DFT results

RPBE + defect scattering theory predicts that the Cl$_{Lu}$ defect in cubic LuAl$_{2}$ (space group Fd$\bar{3}$m) (remark: not checked against measurements) has a dilute-limit defect resistivity per at.% of 31.6 μΩ cm per at.%. PBEsol + defect scattering theory predicts that the C$_{i}$ defect in tetragonal CaAl$_{4}$ (space group I4/mmm) (remark: not checked against measurements; may depend on the cell's size) has a Tr(Δρ$_{0}$)/(3c) (c → 0) of 48.6 μΩ cm per at.%. r2SCAN + defect scattering theory gives the Co$_{Si}$ defect in orthorhombic NiSi (space group Pnma) (remark: not checked against measurements; the functionals differ widely) a Tr(Δρ$_{0}$)/(3c) (c → 0) of 7.80 μΩ cm per at.%, an a-axis residual resistivity per atomic percent in the dilute limit of 6.04 μΩ cm per at.%, a Δρ$_{0}$,b/c in the dilute limit of 8.40 μΩ cm per at.% and a Δρ$_{0}$,c per at.% in the dilute limit of 8.96 μΩ cm per at.%. PBEsol + defect scattering theory predicts that the V$_{Si}$ defect in tetragonal W$_{5}$Si$_{3}$ (space group I4/mcm) (Si 4a site) (remark: not checked against measurements; spin-orbit coupling would change it) has a Tr(Δρ$_{0}$)/(3c) (c → 0) of 16.1 μΩ cm per at.%. r2SCAN + defect scattering theory predicts that interstitial H in NiSi2 (space group Fm-3m) (remark: not checked against measurements; the real crystal may never be dilute in its defects; another form may be the real one) has a dilute-limit defect resistivity per at.% of 0.583 μΩ cm per at.%. PBEsol + defect scattering theory gives the Si$_{Al}$ defect in tetragonal ZrAl$_{3}$ (space group I4/mmm) (Al 4d site, D0_23 structure) (remark: not checked against measurements) a Tr(Δρ$_{0}$)/(3c) (c → 0) of 2.20 μΩ cm per at.%. PBEsol + defect scattering theory predicts that the In$_{Co}$ defect in cubic CoSi$_{2}$ (space group Fm$\bar{3}$m) (remark: not checked against measurements) has a dilute-limit defect resistivity per at.% of 4.55 μΩ cm per at.%. RPBE + defect scattering theory gives the Re$_{Al}$ defect in orthorhombic ReAl$_{6}$ (space group Cmcm) (Al-8f site) (remark: not checked against measurements; only the initial slope, as a whole at.% may add far less) a Tr(Δρ$_{0}$)/(3c) (c → 0) of 102 μΩ cm per at.%.